First-principles data

With r2SCAN, we obtain for a 2D slab of CrIBr2 an electron affinity of 4.5 eV.

Calculations on the NaSi2(001) surface [P4_132] (8.0 Å thick film) with PBEsol yield a surface energy of 0.6 J m⁻².

As measured, CdSe (hexagonal, P63mc) has an electron affinity of 4.95 eV. Calculations on the zinc-blende cadmium(II) selenide(110) surface [F-43m] (4.3 Å thick film) with PBEsol yield an electron affinity of 3.8 eV.

In experiments on HfN (Fm-3m), the work function is 3.7 eV. Calculations on the rock-salt hafnium(III) nitride(001) surface [Fm-3m] (4.5 Å thick film) with r2SCAN yield an E_vac − E_F of 2.7 eV.

With rev-vdW-DF2, we obtain for In2TeSe [C2/m] a V/N of 30 A^3/atom.

With r2SCAN, we obtain for Ga substituting for Pt (GaPt) in PtNiAl2 [I4/mmm] (1/8 substitution) an a-axis length of 4.134 Å, a unit-cell parameter c of 12.43 Å, a ⟨d_NN⟩ (dopant site, 14-fold coordination) of 2.791 Å and a per-atom volume change ΔV/V_0 of 0.383 %.

Calculations on the LiAg2Ga(110) surface [Fm-3m] (8.8 Å thick film) with PBEsol yield an E_vac − E_F of 4.2 eV.

With MACE-MPA-0 (machine-learned potential), we obtain for the (10-10) face of LiIO3 (lithium iodate) [P6_3] (18.7 Å thick film) a surface energy of 0.4 J m⁻².